First-principles data

decomposition of surface-bound CH3OH to surface-bound CH3O and H on Ru(0001) with 5.9 coadsorbed C2H5 per nm², 1.02 nm² cell
functional: RPBE//rev-vdW-DF2
remark: it binds differently on the clean surface
ΔEa,app (covered − clean), with gas-phase reference states: 0.90 eV